Calculated properties

crystal  space group  case  method  remark  result
Cu<sub>2</sub>TiW  Pmm2, no. 25  -  r2SCAN meta-GGA  doubtful: it includes the strain energy of another functional's geometry  E<sub>f</sub> 0.27 eV per atom
Re<sub>4</sub>S<sub>5</sub>Se<sub>3</sub>  Pm, no. 6  -4.5% biaxial strain parallel to (001)  optB88-vdW  -  electronic density of states near the Fermi level (within about 0.4 eV) 0.281 states/eV per atom